First-principles data

Calculations on V_H in C6H3Cl2OTl (P21/c, monoclinic) (site 4e at 0.14 0.68 0.57) with r2SCAN+rVV10 with HSE06 band edges yield a unpaired electrons (charge 0) of 1 and a unpaired electrons (charge -1) of 0.00.